LDA run on SrPb₂PF₁₁ (space group P1) finished: net magnetization = 0.0 μB/atom
r2SCAN+rVV10 run on PtAgTe₄ (space group P-3m1) finished: net magnetization = 0.0 μB/atom